DFT results

Compound  Space group  System  Method  Calculated VBM–CBM gap [eV]
Sc4WRu5  P4/mmm  -  HISS  0.00
Mn3CdGe2  P6/mmm, #191  -  HISS  0.00
Ti3Nb2Al2  R-3m, #166  (0001) surface, 6.7 Å thick layer  DFT (PBEsol)  0.00
Mg2PdAu8  C2/m, #12  -  HISS  0.00
RuIrCuAl  P4mm  (110) surface, 8.1 Å film  HISS+SOC  0.00
Ni2CuTeS5  Cm  -  HSE06+D3(BJ)  0.00
In2GaAlSe6  C2/c  (001) surface, 7.9 Å film  HISS  2.55
Al2AsSb  Pmc21  (010) surface, 21.7 Å film  HLE16  1.24